Computed values

Calculations on ZrTm2N3 in P-3m1, #164 with r²SCAN (remark: 4f moments left out) yield a net magnetic moment μ of 0.00 Bohr magnetons per atom.